DFT results

* pyrochlore Bi2Ru2O7(110) on rhombohedral GeTe(11-20): r2SCAN+rVV10 (remark: this method failed a lab check: work of separation) work of separation 0.885 J m⁻²